Computed values

According to PBEsol, YCrB4 (space group Pbam) has a formation energy of -0.72 eV/atom.